Within HSE06, of the electrons alone, at long wavelengths, antifluorite magnesium germanide is found to have an optical birefringence of 0.000 and an optical index n of 3.676. Experimentally, it has a refractive index of 3.73.

Co4MnHf [F-43m, No. 216] was studied in DFT-r2SCAN, where its net spin moment equals 1.6 μB per atom.

Within Boltzmann equation in r2SCAN+rVV10, PtTh6C4 [C2/m, No. 12] (temperature: 300) is found to have a mean ratio of phonon line width to phonon frequency at 300 K (DFT-BTE, r2SCAN) of 5.08 % and a wave-like tunneling fraction of the lattice thermal conductivity at 300 K from the Boltzmann transport equation with r2SCAN of 17.39 %.

Within r2SCANh, Nb2MoO8 [P1] is found to have a high-frequency dielectric constant of 4.57, a frequency of the lowest Γ-point optical mode of 62 cm-1 and a highest Γ-point phonon frequency including LO–TO splitting of 1020 cm-1.

The (001) surface of Ni7Cu5 [Pmm2] was studied in DFT-r2SCAN, where its surface energy equals 2.0 J m⁻².

Within DFT-r2SCAN, CdSc2N [Pmmn, No. 59] (remark: the magnetic order is undecided) is found to have a largest site-resolved magnetic moment of 0.12 μ_B, a spontaneous magnetization of 0.10 T and a spin polarization ratio at the Fermi energy (absolute value) of 27 %.

A (01-15) slab of Ta2ZrC2 [R-3m, No. 166] was studied in DFT-r2SCAN, where its surface energy equals 2.2 J m⁻².

YAl3N4 [Cm] was studied in DD-RSH-CAM with spin-orbit coupling, where its calculated band-gap energy equals 4.2 eV.

Within DFT-HSE06, SrTiP2O8 [C2/c, No. 15] is found to have an E_f of -2.9 eV per atom.

Within DFT-r2SCAN, Sc4AsSe3 [Pm-3m, No. 221] is found to have an elastic shear modulus of 53 GPa and an E-modulus of 134 GPa.

VPaO5 [C2/c, No. 15] was studied in DFT-r2SCAN, where its theoretical density equals 5.04 g/cc, its energy above the lowest-energy combination of other phases equals -20 meV/atom and its crystal binding energy relative to isolated atoms equals 6.76 eV per atom.

Within DFT-r2SCAN, a (011) slab of Sc5Se3 [Pnma, No. 62] is found to have a work function of 3.3 eV.

Within DFT-r2SCAN, NiWB2 [Amm2, No. 38] is found to have a theoretical density of 11.81 g/cc, an energy above the lowest-energy combination of other phases of 128 meV/atom, a crystal binding energy relative to isolated atoms of 6.49 eV per atom and a N(EF) of 0.42 per eV per atom.

Within a photodiode's simulation (drift-diffusion, with HSE06's gap and carriers and r2SCAN's spectrum), chalcopyrite-type CuPN2 (remark: for evenly absorbed light, since the calculation absorbs none) is found to have a photodiode 3 dB bandwidth of 4.25 GHz and a saturation photocurrent per unit area of 824.1 A/cm².

InCoLa4 [F-43m, No. 216] was studied in r2SCAN+rVV10 (remark: the magnetic order is undecided), where its largest site-resolved magnetic moment equals 0.26 μ_B, its spontaneous magnetization equals 0.00 T, its spin polarization ratio at the Fermi energy (absolute value) equals 8 % and its energy by which FM order is favored over the best competing order equals 1 meV per magnetic atom.

strontium fluoroberyllate [P21/c, No. 14] was studied in r2SCAN+rVV10, where its E_f equals -4.0 eV per atom.

Within r2SCAN+rVV10, SnCu2Tl2S4 [Ibam, No. 72] is found to have an elastic shear modulus of 15 GPa and an E-modulus of 40 GPa.

Within r2SCAN+U, NdFe3(BO3)4 [R32] is found to have a MFP above which phonons contribute half of κL at 300 K from the Boltzmann transport equation with r²SCAN+U of 8.9 nm and a four-phonon scattering fraction for heat-carrying modes at 300 K from the Boltzmann transport equation with r2SCAN+U of 17.2 %.

Within r2SCAN+D4, P [P-3m1] is found to have an E_f of 0.0 eV per atom. Experiment gives P (red, triclinic) a formation enthalpy of -17.6 kJ/mol, or -0.182 eV/atom (298 K).

Mg2BiO4 [Fd-3m, No. 227] was studied in DFT-r2SCAN, where its theoretical density equals 6.19 g/cc, its energy above the lowest-energy combination of other phases equals 59 meV/atom and its crystal binding energy relative to isolated atoms equals 4.55 eV per atom.

Within DFT-r2SCAN, CuMnTiS4 [Imma] is found to have a V/N of 18 Å3/atom.

Within DFT-r2SCAN, KYTe2O6 [Pnma, No. 62] is found to have a theoretical density of 4.52 g/cc, an energy above the lowest-energy combination of other phases of -27 meV/atom and a crystal binding energy relative to isolated atoms of 4.69 eV per atom.

SrGaP [Cmcm] was studied in DFT-r2SCAN, where its elastic shear modulus equals 42 GPa and its E-modulus equals 100 GPa.

Within DFT-r2SCAN, Co2FeTb2 [Immm, No. 71] is found to have a V/N of 18 Å3/atom.

ScTe [Fm-3m] was studied in DFT-r2SCAN, where its net spin moment equals 0.0 μB per atom.

Au2Mg3Ca [Pmc21, No. 26] was studied in r2SCAN, with independent particles, where its extinction coefficient κ of the film at a wavelength of 365 nm equals 2.67 and its film n at 365 nm equals 0.75.

CdTeI [C2/m, No. 12] was studied in r2SCAN+rVV10, where its E_f equals -0.5 eV per atom.

ZnCd2MgSe4 [I-4, No. 82] was studied in DFT-HSE06, where its calculated minimum direct energy gap equals 2.23 eV and its calculated band gap including spin-orbit coupling equals 2.10 eV.

Within r2SCAN+rVV10, SnSrGeO5 [C2/c, No. 15] is found to have a calculated band-gap energy of 3.3 eV.

La4MgTi3O12 [P-1] was studied in DFT-r2SCAN, where its transparency bandwidth above the lowest plasmon energy equals 0.00 eV, its width of the hyperbolic energy window equals 0.00 eV, its CIE 1976 a,b chroma equals 4, its L* value equals 43, its a* (redness/greenness) equals 4 and its CIE b* equals 0.0.

Within r2SCAN+U, a (110) slab of nickel niobate [C2/c, No. 15] is found to have an E_vac − E_VBM of 8.5 eV.

The (041) surface of Sr7Pb3N2 [Cmmm] was studied in DFT-r2SCAN, where its surface energy equals 0.7 J m⁻².